1. Pd5Ga2 (#62): r²SCAN mean Bader basin volume (Pd) 15.9 Å³, mean Bader basin volume (Ga) 11.5 Å³
2. ScCu2 (#139): r²SCAN absorption of a small sphere in water (400 to 700 nm) 15 μm²/μm³, absorption of a small sphere in water (700 to 1350 nm) 7.7 μm²/μm³
3. CeRuB2 (#62): r²SCAN mean Bader basin volume (Ce) 17.2 Å³, mean Bader basin volume (Ru) 16.2 Å³, mean Bader basin volume (B) 8.9 Å³
4. C16H14Cl2O3 (#4): r²SCAN+rVV10 volume 10 Å³ per atom
5. NaTi2Cl6 (#12): r²SCAN+U hole mass (along b) 2.9 m_e, hole mass (along a) 7.1 m_e
6. HfZrMoPd (#99): r²SCAN volume 18 Å³ per atom
7. KCrSnS4 (Pm): HSE06 computed least direct gap 2.36 eV, computed band gap with spin-orbit coupling 2.03 eV
8. Fr2AgGaCl6 (#225): r²SCAN+rVV10 distance to the next valence band 0.00 eV
9. RbSrCo2Br8 (#2): r²SCAN+U+rVV10 net moment 0.0 μB per atom
10. MoCrRhIr (#47): r²SCAN (remark: metallic, and in good metals electrons carry most of the heat) bulk over shear modulus 1.76, longitudinal sound speed 5.78 km/s, transverse sound speed 3.29 km/s, mean sound speed 3.65 km/s, Debye temperature 451 K, minimum lattice thermal conductivity 1.2 W/(m K)
11. LiDyO2 (#62): r²SCAN hydrostatic bulk modulus 130 GPa
12. LaFe5Ga7 (Imm2): r²SCAN mean Bader basin volume (La) 20.2 Å³, mean Bader basin volume (Fe) 13.2 Å³, mean Bader basin volume (Ga) 16.0 Å³